compound  system  theory  remark  quadrupole coupling C_Q of ¹¹⁵In [MHz]
amorphous InGaZnO4 of low density (5.53 g/cm³)  In atom (bonded to 5 O; 3.02 Å from the defect) at an O vacancy holding one H (charge +1; as H on metal; the missing O was bonded to 3 In and 1 Ga; nearest metals Ga at 1.9 Å, In at 2.3 Å, In at 2.4 Å, In at 2.5 Å and In at 3.0 Å)  LAK on r2SCAN geometries  such values missed their lab check, which had only other elements; a learned potential made the glass  -218